DFT results

Within ωB97M-V//ωB97X-D3(BJ), gaseous Mo(N(CH3)2)3Cl is found to have a multiplicity of the most stable spin state of 1.

CH2C(O)CHCCHCH adsorbed on the Rh(111) surface was studied in rev-vdW-DF2, where its shortest C-Rh distance (adsorbate C, surface Rh) equals 1.99 angstrom, its shortest O-Rh distance (adsorbate O, surface Rh) equals 2.04 angstrom, its r_max(C–C), adsorbate-internal bonds equals 1.47 angstrom and its d(C–O) in the adsorbate equals 1.31 angstrom.

Within ωB97M-V/C-PCM//B3LYP-D4, the aqueous cleavage of the Si-O bond of Si(C2H5)(OH)2-OSiH3 (a cluster model of a low-k film or a silane's monolayer) by F⁻ (3 further explicit waters, etchant at 1 mol/L, associative path) (remark: this method missed its lab check) is found to have a Gibbs free energy of association of the separated reactants into the reactant complex at 25 °C of 17.1 kJ mol⁻¹, a G(TS1) − G(separated reactants) for Si–F formation at 25 °C of 55.7 kJ mol⁻¹, a G_rel of the intermediate (adduct, 25 °C, separated reactants as reference) of 41.7 kJ mol⁻¹, a Gibbs free energy of TS2 (Si–O bond cleavage) relative to the separated reactants at 25 °C of 64.7 kJ mol⁻¹ and a ΔG(separated reactants → product complex) at 25 °C of 29.2 kJ mol⁻¹.

Within a collision-limit estimate on ωB97M-V//PBE0-D3(BJ), the gas-phase reaction SnH3Cl → SnH2Cl + H (remark: not checked against measurements) is found to have a log10 of an upper bound on the high-pressure rate constant in s⁻¹ at 200 °C of -17.1, a log10 of an upper bound on the high-pressure rate constant in s⁻¹ at 300 °C of -11.1 and a log10 of an upper bound on the high-pressure rate constant in s⁻¹ at 400 °C of -6.9.

an isolated neutral Co–Br atom pair (lowest-energy electronic solution found, vs. two non-interacting atoms) was studied in scalar-relativistic ωB97M-V (remark: not checked against measurements), where its interaction energy at a separation of 1.2 Å equals 39.28 eV, its interaction energy at a separation of 1.3 Å equals 24.05 eV, its interaction energy at a separation of 1.4 Å equals 14.27 eV, its interaction energy at a separation of 1.5 Å equals 7.840 eV, its interaction energy at a separation of 1.6 Å equals 3.544 eV and its interaction energy at a separation of 1.8 Å equals -0.990 eV.

aqueous germanium–hydrogen bond oxidation in the Ge(GeH3)2(SiH3)–H cluster model of SiGe with HO2⁻ as the oxidizing agent (oxidation in a single elementary step, 1 molar etchant, 3 more waters included explicitly) was studied in ωB97M-V/SMD//B3LYP-D4 (remark: this method missed its lab check), where its Gibbs free energy of association of the separated reactants into the reactant complex at 25 °C equals 12.8 kJ mol⁻¹ and its ΔG(separated reactants → product complex) at 25 °C equals -327.7 kJ mol⁻¹.

*CH3C(CH)O + *O → *CH3C(C)O + *OH on Cu(111) was studied in optB88-vdW//rev-vdW-DF2 (remark: not checked against measurements), where its reaction energy at infinite separation of the adsorbed species equals 0.29 eV.

Zr2Si [I4/mcm, tetragonal] (at stoichiometry) was studied in RPBE + transition-state theory with r2SCAN vibrations (remark: the same calculation in r2SCAN missed its lab check on diffusion in compounds; a lower path may exist), where its local Arrhenius slope −kB ∂ln D/∂(1/T) at 300 °C for net-transport, non-tracer D of Zr along c equals 5.07 eV, its log10 of the mass-transport (non-tracer) diffusion coefficient of Zr along the c axis in cm²/s at 100 °C equals -68.8, its log10 of the mass-transport (non-tracer) diffusion coefficient of Zr along the c axis in cm²/s at 300 °C equals -44.8 and its log10 of the mass-transport (non-tracer) diffusion coefficient of Zr along the c axis in cm²/s at 400 °C equals -38.2.

H atom transfer from adsorbed AlH3F to the Al-terminated Al3Ti(110) surface, leaving AlH2F* was studied in harmonic transition-state theory on optB88-vdW//rev-vdW-DF2 (remark: the same calculation in rev-vdW-DF2 missed its lab check on barriers), where its log10 of the forward rate constant in s⁻¹ at 200 °C equals 12.7, its log10 of the forward rate constant in s⁻¹ at 300 °C equals 12.8, its log10 of the forward rate constant in s⁻¹ at 400 °C equals 12.8 and its lg(k_rev/s⁻¹) at 300 °C, site-normalised, unit coverages equals 12.0.

Within CCSD(T)//ωB97X-D3(BJ), H atom loss from gaseous RhH2F to form RhHF (remark: not checked against measurements; a species has a lower, rearranged form) is found to have an energy required to break the bond at T = 0 K of 2.83 eV.

Within rev-vdW-DF2, the splitting of CH3C(CH3)NCHCH* into CH3CCH3* and CHCHN* on the NiSi2(111) surface with silicon as the outermost layer (remark: not checked against measurements) is found to have a reaction energy at infinite separation of the adsorbed species of 0.37 eV.

Within r2SCAN-D4//ωB97X-D3(BJ), the gas-phase dissociative ionization e⁻ + IrH2F → IrH2⁺ + F + 2 e⁻ (remark: not checked against measurements) is found to have a thermochemical reaction threshold ΔE(0 K) of 12.98 eV.

Ni_Pd in free-standing monolayer penta-PdS2 was studied in rev-vdW-DF2, where its stable charge state at midgap Fermi level equals 0.00 e.

Within scalar-relativistic MP2, an isolated pair of neutral Tc and Hg atoms (lowest electronic state found, relative to the separate atoms) (remark: not checked against measurements) is found to have an interaction energy at a separation of 1.5 Å of 34.66 eV, an interaction energy at a separation of 1.6 Å of 23.86 eV, an interaction energy at a separation of 1.8 Å of 11.22 eV, an interaction energy at a separation of 2 Å of 4.875 eV, an interaction energy at a separation of 2.2 Å of 1.840 eV and an interaction energy at a separation of 2.4 Å of 0.588 eV.

PtAl [P213] was studied in PBEsol + defect scattering theory (remark: not checked against measurements; only the initial slope, as a whole at.% may add far less; may not be converged with the cell's size; spin-orbit coupling would change it), where its off-stoichiometry residual resistivity coefficient per at.% Pt excess, for Pt atoms occupying Al sites at low defect concentration equals 55.9 μΩ-cm.

the reaction CHCCHCC* → CHCCH* + C2* on Mo(110) was studied in harmonic transition-state theory on r2SCAN+rVV10//rev-vdW-DF2 (remark: the same calculation in rev-vdW-DF2 missed its lab check on barriers; the barrier may be too low, as DFT didn't follow the whole path), where its log10 of the forward rate constant in s⁻¹ at 200 °C equals 4.2, its log10 of the forward rate constant in s⁻¹ at 300 °C equals 5.7, its log10 of the forward rate constant in s⁻¹ at 400 °C equals 6.8 and its lg(k_rev/s⁻¹) at 300 °C, site-normalised, unit coverages equals 0.1.

Within DFT-LDA, TiO2 in the anatase structure with Ti-site substitution of 2 Te per 8 f.u. (one SQS realization, zero-stress geometry, s.g. P-1, axes in the parent anatase setting with a ≤ b) (remark: the same calculation in r2SCAN+rVV10 missed its lab check) is found to have a soft-mode wavenumber along a of 279 cm⁻¹, a soft-mode frequency ωs in the b direction of 137 cm⁻¹, a soft TO mode frequency for E ∥ c of 116 cm⁻¹, a fraction of the a-axis ionic permittivity due to the soft mode of 0.35, a soft-mode fraction of the ionic dielectric tensor component ε_ion,bb of 0.35 and a soft-mode dielectric strength normalised to the sum over all polar phonons (E ∥ c) of 0.21.

one copper atom incorporated on the silicon sublattice of ScSi at 0.4 Å below the scandium-terminated (010) face (axes c < a < b) was studied in RPBE on rescaled rev-vdW-DF2 geometries (remark: the same calculation in rev-vdW-DF2 missed its lab check on pure metals), where its substitutional energy of Cu at the Si site (μ_Cu and μ_Si from the pure solids) equals 0.95 eV.

Within r2SCAN-D4//ωB97X-D3(BJ), the gas-phase dissociative electron attachment e⁻ + (SiMeCl2)2 → CH3SiCl2SiCl2 + CH3⁻ (parent molecule: 1,1,2,2-tetrachloro-1,2-dimethyldisilane) (remark: not checked against measurements) is found to have a thermochemical reaction threshold ΔE(0 K) of 3.64 eV.

Ca-Si co-doped wurtzite GaN with 25% Ca and 25% Si on the cation sites (fully relaxed, single Ga24Ca12Si12N48 SQS, single domain) was studied in DFT (PBEsol) (remark: the same calculation in r2SCAN+rVV10 missed its lab check), where its piezoelectric coefficient d33 equals 8.1 pm/V, its piezoelectric coefficient d31 equals -3.4 pm/V, its piezoelectric coefficient d15 equals -3.0 pm/V and its effective thin-film piezoelectric constant d33,f, clamped in plane, along c equals 5.20 pm/V.

BH2N(C(CH3)(NCH3))(CH3) adsorbed on Ru(10-15) was studied in detailed balance with unit sticking on r2SCAN+rVV10//rev-vdW-DF2 (remark: the same calculation in rev-vdW-DF2 missed its lab check on binding energies), where its log10 k_des(200 °C) in s⁻¹ equals -23.9, its log10 k_des(300 °C) in s⁻¹ equals -16.2 and its log10 k_des(400 °C) in s⁻¹ equals -10.8.

Within ωB97M-V//ωB97X-D3(BJ), the dissociation of CBrI⁻ into CBr and I⁻ in the gas phase (remark: not checked against measurements) is found to have a ΔE_diss(0 K) of 1.06 eV.

Within r2SCAN meta-GGA, La3Sn5 [Cmcm, orthorhombic] (after r2SCAN structural relaxation, unit cell with b < a < c) is found to have a Sharvin conductance per unit area through the (001) plane of 0.316 ×10¹⁵ S/m², a Sharvin conductance per unit area through the (100) plane of 0.252 ×10¹⁵ S/m², a Sharvin conductance per unit area through the (010) plane of 0.240 ×10¹⁵ S/m², a Sharvin conductance per unit area through the (110) plane of 0.247 ×10¹⁵ S/m², a Sharvin conductance per unit area through the (101) plane of 0.294 ×10¹⁵ S/m² and a Sharvin conductance per unit area through the (011) plane of 0.279 ×10¹⁵ S/m².

Within transition-state theory on HSE06-D3(BJ)//r2SCAN+rVV10, the reaction OH* + HCOOH → O2CH* + H2O on amorphous HfO2 with 6.7 OH per nm² (1.19 nm² cell, gas at 10 Pa) (remark: not checked against measurements; an upper limit; one patch of a glass that a learned potential made) is found to have an Arrhenius activation energy for desorption of the gaseous product at 250 °C of 0.94 eV and a log10 of the first-order rate constant for desorption of the gaseous product in s⁻¹ at 250 °C of 7.9.

V_O near the a-Al2O3/a-InGaZnO4 interface (d = 6.6 Å from interface 2 into a-InGaZnO4, first shell 2 Ga / 1 In / 1 Zn) was studied in HSE06 hybrid DFT (remark: one site in one model), where its total spin moment in charge state +2 equals 0.00 Bohr magnetons and its shortest distance between neighbouring atoms across the vacancy, Ga-Zn, charge state +2 equals 3.01 angstrom.

Within harmonic transition-state theory on rev-vdW-DF2, the conversion of adsorbed NH3 and adsorbed iodine into adsorbed NH2 and adsorbed HI on Hf/N-terminated HfN(100) (remark: this method missed its lab check on barriers; the program warned about an electronic state; a lower path, on which other bonds change too, may exist; freeing the products takes more than this barrier; a lower minimum lies just before the saddle; probably too high; only an estimate, as no saddle converged; a reactant or product has no intact minimum) is found to have a log10 of the forward rate coefficient in s⁻¹ per surface site at 200 °C, for unit coverages of the reactants of -6.7, a log10 of the forward rate coefficient in s⁻¹ per surface site at 300 °C, for unit coverages of the reactants of -3.3 and a log10 of the forward rate coefficient in s⁻¹ per surface site at 400 °C, for unit coverages of the reactants of -0.8.

the gas-phase DEA reaction TiCl(OH) + e⁻ → Ti(OH)⁻ + Cl was studied in ωB97M-V//ωB97X-D3(BJ) (remark: not checked against measurements), where its thermochemical reaction threshold ΔE(0 K) equals 4.40 eV.

Within DD-PBE0, a-In-Sn-O (In:Sn = 9:1) containing an H_i defect (153-atom supercell, sample 5) (remark: a learned potential made the glass; the activation energy is too high, to judge by measurements) is found to have a percolation threshold energy for long-range hopping above the most stable site, charge state +1 of 1.08 eV.

A Cl atom (in Cl2Hf; bonded to Hf) of the adsorbed product of the step HfCl3* → HfCl2* + Cl* (earlier: HfCl4 dissociates at its bond to Cl) on pristine anatase TiO2(101) (areal coverage of 0.86 per square nanometer) was studied in r2SCAN+rVV10 (remark: the product may have lower forms), where its Cl–Hf bond length equals 2.34 angstrom and its perpendicular height above the outermost heavy atom of the adsorbate-free substrate equals 2.7 angstrom.

Within r2SCAN on r2SCAN+rVV10 geometries, a substrate-free Hf0.5Zr0.5O2 film 6 cation layers thick, cut parallel to the (010) plane of the antipolar Pbca crystal (hkl relative to a 10.0 Å × 5.2 Å × 5.1 Å cell, alternating Hf and Zr cation planes, each surface covered with 5 H2O per 51 Å² cell) (remark: the same calculation in r2SCAN+rVV10 missed its lab check) is found to have a surface formation energy (mean of both faces, relative to the crystal and free H2O at 0 K) of -0.3 J/m² and an average adsorption energy E_ads per H2O molecule, referenced to the clean slab (negative if favourable) of -1.338 eV.

Within PBEsol with spin-orbit coupling, a single SnTe sheet adopting the SnS crystal structure (initially polar structure relaxed at +4% armchair strain and fixed zigzag cell length) (remark: not checked against measurements) is found to have a calculated band gap of 0.4 eV.

Within HISS, a Si dangling bond with three C neighbors and an added H atom near the 4H-SiC(0001)/Al2O3 interface (0.9 Å deep in 4H-SiC, interface 1, Si-face (0001) 4H-SiC/Al2O3) (remark: one site in one model; a lower structure may be missing; the same calculation in HSE06 missed its lab check) is found to have a passivation reaction energy referenced to H2 molecules, with the Fermi level at midgap of 4H-SiC (negative = exothermic) of -1.57 eV.